Calculated properties

According to optB88-vdW, Hf2Ge in I4/mcm has a V/N of 19.6 Å3/atom.

According to SCAN+rVV10, ordered W$_{0.5}$Mo$_{0.5}$S$_{1.75}$Se$_{0.25}$ in No. 156 (-0.75% biaxial strain in the (0001) plane) has a V/N of 18.1 Å3/atom.

According to r²SCAN, SrMgTl2 in Fm-3m has a V/N of 28.3 Å3/atom.

At the Stillinger-Weber (force field) level, ordered Cd$_{0.8}$Hg$_{0.2}$Se$_{0.4}$Te$_{0.6}$ in No. 160 shows a V/N of 31.4 Å3/atom.